At the r²SCAN level, monoclinic Y3Sc7Pt4 (C2/m, #12) shows an electrons per atom (filled shells, Y 4d) of 2.0, a band centre from the Fermi level (filled shells, Y 4d) of -1.71 eV, an electrons per atom (filled shells, Sc 3d) of 1.9, a band centre from the Fermi level (filled shells, Sc 3d) of -1.62 eV, an electrons per atom (filled shells, Pt 5d) of 9.0 and a band centre from the Fermi level (filled shells, Pt 5d) of -3.71 eV.